DFT results

PBEsol+D4 predicts that tetragonal SrC2 (under uniaxial strain of +1.5% in the [110] direction) has a lowest optical phonon at the zone centre (negative if imaginary) of 176.9 cm⁻¹.
DFT-PBEsol gives paraelectric LiTaO3 (under uniaxial strain of -0.75% in the [1-100] direction) a lowest optical phonon at the zone centre (negative if imaginary) of -166.9 cm⁻¹.
SevenNet-l3i5+D3(BJ) (machine-learned potential) predicts that InGaS3 (R3c) has a lowest optical phonon at the zone centre (negative if imaginary) of 49.80 cm⁻¹.
DFT-PBEsol gives antifluorite Li2Te (Fm-3m) a lowest optical phonon at the zone centre (negative if imaginary) of 258.6 cm⁻¹, a mean electronic relative permittivity of 5.112, a long-wavelength refractive index (mean over directions) of 2.261 and a birefringence (extraordinary less ordinary index) of 0.000.
DFT-PBE gives wurtzite MgS (P63mc) a lowest optical phonon at the zone centre (negative if imaginary) of 88.94 cm⁻¹.
SevenNet-0 (machine-learned potential) predicts that Mg2GeSiN4 (Pc) has a lowest optical phonon at the zone centre (negative if imaginary) of 164.7 cm⁻¹.
PET-OMat-S (machine-learned potential) predicts that IrNiCu (Fmm2) has a lowest optical phonon at the zone centre (negative if imaginary) of -93.43 cm⁻¹.
DFT-PBE predicts that ScCu2AlO4 (P-3m1) has a lowest optical phonon at the zone centre (negative if imaginary) of 56.80 cm⁻¹, a mean electronic relative permittivity of 5.714, a long-wavelength refractive index (mean over directions) of 2.390 and a birefringence (extraordinary less ordinary index) of -0.221.
DFT-PBEsol gives B3BiAsSb (P3m1) a lowest optical phonon at the zone centre (negative if imaginary) of 69.52 cm⁻¹.
MACE-MPA-0 (machine-learned potential) gives KF (Fm-3m) (+1.6% biaxial strain in the (001) plane) a lowest optical phonon at the zone centre (negative if imaginary) of 144.3 cm⁻¹.
DFT-r2SCAN gives Al3AsSb2 (Imm2) a lowest optical phonon at the zone centre (negative if imaginary) of 71.32 cm⁻¹.
SevenNet-0 (machine-learned potential) predicts that WMo (Cmme) (biaxially strained by -1.6% in the (001) plane) has a lowest optical phonon at the zone centre (negative if imaginary) of 59.32 cm⁻¹.
EAM (force field) gives AuNi2 (Immm) a lowest optical phonon at the zone centre (negative if imaginary) of 117.2 cm⁻¹.
DFT-PBEsol gives InAl5As6 (P3m1) (+1.2% [1-100]/[11-20] shear strain) a lowest optical phonon at the zone centre (negative if imaginary) of 34.70 cm⁻¹.
DFT-PBEsol predicts that SnPb2Si3Ge6 (P31m) has a lowest optical phonon at the zone centre (negative if imaginary) of 37.94 cm⁻¹.
PET-OMat-S (machine-learned potential) gives GeTiO4 (Cmmm) a lowest optical phonon at the zone centre (negative if imaginary) of 72.07 cm⁻¹.
GFN1-xTB (tight binding) gives Ge3Si5 (P3m1) (biaxially strained by -1.5% in the (0001) plane) a lowest optical phonon at the zone centre (negative if imaginary) of 52.64 cm⁻¹.
SevenNet-0 (machine-learned potential) gives layered perovskite Sr2MoO4 a lowest optical phonon at the zone centre (negative if imaginary) of 71.42 cm⁻¹.
MACE-MPA-0 (machine-learned potential) gives AgSn (P-6m2) a lowest optical phonon at the zone centre (negative if imaginary) of 62.04 cm⁻¹.
DFT-PBE gives Na2AuP (Cmcm) a lowest optical phonon at the zone centre (negative if imaginary) of 29.92 cm⁻¹.
PET-MAD-S 1.6 (machine-learned potential) gives Mg5S4Se (R3m) a lowest optical phonon at the zone centre (negative if imaginary) of 44.81 cm⁻¹.
PET-OMAD-S (machine-learned potential) gives cubic SrZrO3 (Pm-3m) a lowest optical phonon at the zone centre (negative if imaginary) of -84.17 cm⁻¹.
DFT (LDA) predicts that MgScSe2I (I-4m2) has a lowest optical phonon at the zone centre (negative if imaginary) of 12.45 cm⁻¹.
DFT-PBEsol predicts that HfN (P6_3/mmc) has a lowest optical phonon at the zone centre (negative if imaginary) of 131.2 cm⁻¹.
PET-MAD-S 1.6 (machine-learned potential) gives rutile GeO2 (at 3 GPa) a lowest optical phonon at the zone centre (negative if imaginary) of 165.3 cm⁻¹.
DFT-PBEsol gives B3 ZnO (under uniaxial strain of +3% in the [111] direction) a lowest optical phonon at the zone centre (negative if imaginary) of 374.6 cm⁻¹.
PBE+D3 predicts that Al2AsSb (P3m1) (in the Ga2AsSb lattice) has a lowest optical phonon at the zone centre (negative if imaginary) of 57.26 cm⁻¹.
DFT-PBEsol gives SnSi3 (P3m1) (at 2 GPa) a lowest optical phonon at the zone centre (negative if imaginary) of 57.91 cm⁻¹.
DFT-PBEsol gives an atomically thin sheet of MoSeTe a lowest optical phonon at the zone centre (negative if imaginary) of 136.5 cm⁻¹.
Stillinger-Weber (force field) predicts that CdZnSSe (P3m1) has a lowest optical phonon at the zone centre (negative if imaginary) of 57.85 cm⁻¹.
DFT-PBEsol predicts that TiCO4 (P6_3mc) has a lowest optical phonon at the zone centre (negative if imaginary) of -73.52 cm⁻¹, a mean electronic relative permittivity of 3.228, a long-wavelength refractive index (mean over directions) of 1.796 and a birefringence (extraordinary less ordinary index) of 0.008.
DFT-PBE gives RbSnBr3 (Pm-3m) (biaxially strained by +0.5% in the (111) plane) a lowest optical phonon at the zone centre (negative if imaginary) of -30.35 cm⁻¹.